additional iridium atom in the amorphous SiO<sub>2</sub> matrix, q = +3, midgap Fermi level, mean over the most stable site in each supercell by r²SCAN+rVV10 on r²SCAN geometries (remark: not checked against measurements; a learned potential made the glass) → incorporation energy with respect to bulk Ir 11.25 eV, E<sub>sol</sub> (ref. free Ir atom) 3.68 eV
model SiOCH: methylated a-SiO<sub>2</sub>, 2.8 Si-CH<sub>3</sub> nm⁻², 1.4 OH nm⁻², reaction [C4H12NSi]* + CoCp(CO)2 → [C4H12NSi]Co(C5H5)(CO)* + CO (CoCp(CO)2 = dicarbonyl(cyclopentadienyl)cobalt) at a full inhibitor layer of bis(dimethylamino)dimethylsilane (bound by SiMe2(NMe2)2 + H* → SiC4H12N* + C2H7N; 0.7 per nm²), at a gas pressure of 10 Pa, in a 1.45 nm² simulation cell by transition-state theory on HSE06-D3(BJ)//r²SCAN+rVV10 (remark: not checked against measurements; its electronic state is in doubt; one patch of a glass that a learned potential made; the slab may have a lower form; with estimated vibrations) → Arrhenius activation energy of the reaction from the adsorbed state at 250 °C 1.63 eV, decadic logarithm of the rate coefficient in s⁻¹ for reaction out of the adsorbed state at 250 °C -3.4, base-10 logarithm of the reverse rate coefficient in s⁻¹ at 250 °C 11.6, decadic logarithm of the reaction probability per incident molecule at 250 °C -15.8
amorphous 1:1:2 indium-gallium-zinc oxide, O atom (bonded to 2 In and 1 Ga; 3.43 Å from the defect) at an O vacancy (charge +2; the missing O was bonded to 1 In, 1 Ga and 2 Zn; nearest metals Zn at 1.7 Å, In at 2.3 Å, Ga at 2.5 Å, Zn at 3.1 Å and Zn at 3.3 Å) by HSE06 on r²SCAN geometries (remark: such values missed their lab check; a learned potential made the glass; includes a lasting rearrangement of the glass) → ¹⁷O quadrupole coupling C_Q (eQV_zz/h) 5.84 MHz
reaction TiI4* + Si* → TiI3* + SiI* on Si-terminated TiSi(210) (axes b < c < a) by optB88-vdW//rev-vdW-DF2 (remark: the same calculation in rev-vdW-DF2 missed its lab check) → E<sub>TS</sub> − E<sub>IS</sub>, with the reactants adsorbed separately as the initial state 0.22 eV
amorphous InGaZnO4 of low density (4.75 g/cm³), O atom (bonded to 1 In and 2 Ga; 2.58 Å from the defect) at an O vacancy holding two H (charge 0; as two H on metals; the missing O was bonded to 2 In, 1 Ga and 1 Zn; nearest metals In at 2.0 Å, Ga at 2.3 Å, In at 2.5 Å, Zn at 2.5 Å and Zn at 3.4 Å) by HSE06 on r²SCAN geometries (remark: such values missed their lab check; a learned potential made the glass) → ¹⁷O quadrupole coupling C_Q (eQV_zz/h) -5.90 MHz
GaN in the sodium chloride structure with Mg occupying 2.08% of the cation positions and O occupying 2.08% of the anion positions, 0 GPa, Ga<sub>47</sub>MgN<sub>47</sub>O quasirandom supercell, single configuration by r²SCAN+rVV10 → effective coordination number around Ga 6.0, mean bond length of gallium atoms 2.104 Å, effective coordination number around Mg 6.0, mean bond length of magnesium atoms 2.156 Å, effective coordination number around N 6.0, mean bond length of nitrogen atoms 2.104 Å
sandwich of non-crystalline Al<sub>2</sub>O<sub>3</sub> between TiN(001) slabs (oxygen content raised by 5.2 atoms per nm²), Al atom (bonded to 5 O at 1.73 to 2.16 Å; 3.9 Å into the amorphous Al2O3 from the electrode's outer plane) in a stack by PBEsol ΔSCF on r²SCAN geometries (remark: atoms' shifts narrowly missed their lab check; one small model of the interface; the stack has a lower, rebuilt form; the shift's zero is unsure by a few tenths of an eV; the frozen core made Al's shifts 12% off in test molecules) → Al 2p core-level shift with respect to the mean binding energy in a-Al<sub>2</sub>O<sub>3</sub> 3–5.5 Å from the metal 0.21 eV, Al 2p core-level shift in the initial-state approximation with respect to the mean line in the amorphous Al<sub>2</sub>O<sub>3</sub> between 3 and 5.5 Å from the metal 0.23 eV, final-state contribution to the Al 2p core-level shift relative to the mean line in amorphous Al<sub>2</sub>O<sub>3</sub> 3 to 5.5 Å from the metal -0.02 eV
HfO<sub>2</sub>:Y,F (P21/c monoclinic) with 6.25% cation-site Y and 3.12% anion-site F, 0 GPa, Hf<sub>30</sub>Y<sub>2</sub>O<sub>62</sub>F<sub>2</sub> quasirandom supercell, single configuration by HSE06 on r²SCAN+rVV10 geometries (remark: not checked against measurements) → energy above the polar orthorhombic phase (Pca2_1) -62.2 meV per formula unit
dissociative electron capture by gaseous PF<sub>4</sub> to give PF<sub>3</sub>⁻ and atomic fluorine by B2GP-PLYP-D3(BJ)//ωB97X-D3(BJ) (remark: not checked against measurements) → thermochemical threshold at 0 K 2.70 eV
aqueous [TaO(C2H4NO2)(OH)2(H2O)], distorted octahedral, singlet, ligand bound by 1 amine N and 1 carboxyl O; ligand, in any protonation state: glycinate by ωB97M-V/SMD//B3LYP-D4 with no outer waters → highest occupied MO energy -10.494 eV, LUMO energy level (E<sub>LUMO</sub>, potentially a diffuse state) 0.691 eV, implicit-solvent free energy of solvation -208.0 kJ/mol, dipole moment μ 15.15 D
IrAl in Pm-3m, unsupported 2.96-nm-thick nanosheet with (110) faces, made, d = 14 ML, current parallel to [1-10], T = 300 K by PBEsol on rescaled r²SCAN geometries (remark: not checked against measurements) → ballistic conductance per width G/W at -0.2 eV relative to the Fermi level 11.5 G₀/nm, ballistic conductance per width G/W at -0.1 eV relative to the Fermi level 10.9 G₀/nm, ballistic conductance per width G/W at +0.1 eV relative to the Fermi level 10.5 G₀/nm, ballistic conductance per width G/W at +0.2 eV relative to the Fermi level 11.9 G₀/nm
reaction Rh(C2H4)2(acac)* → Rh(C2H4)(acac)* + C2H4* on Rh(111), acac: acetylacetonate by rev-vdW-DF2 (remark: this method missed its lab check; it probably has a faster way to split; DFT didn't follow the whole path) → forward barrier E<sub>a</sub>,fwd, referenced to the adsorbed reactant 0.38 eV, transition-state energy relative to the gas-phase reactant -2.08 eV
elementary step SiHOC(CH<sub>3</sub>)(CHC(CH<sub>3</sub>)(O))* → SiOC(CH<sub>3</sub>)(CHC(CH<sub>3</sub>)(O))* + H* over the Ni(111) slab by optB88-vdW//rev-vdW-DF2 (remark: not checked against measurements) → reaction energy with each species adsorbed separately -0.10 eV
gas-phase reaction Mg(OEt)2 → MgH(OEt) + MeCHO by transition-state theory on ωB97M(2)//PBE0-D3(BJ) (remark: not checked against measurements; the saddle lies below the separated products) → log10(k∞/s⁻¹) at 200 °C -1.4, log10(k∞/s⁻¹) at 300 °C 1.2, log10(k∞/s⁻¹) at 400 °C 3.1
gas-phase dissociative electron attachment e⁻ + ZnH(OEt) → Zn(OEt) + H⁻ by ωB97M-V//ωB97X-D3(BJ) (remark: not checked against measurements) → thermochemical threshold at 0 K 2.73 eV
polar Pca2₁ HfO<sub>2</sub> containing Be on 3.12% of cation sites together with compensating O-site vacancies on 1.56% of O sites, 0 GPa, Hf<sub>31</sub>BeO<sub>63</sub> quasirandom supercell, single configuration by DFT-r2SCAN (remark: not checked against measurements) → direction-averaged optical permittivity 4.63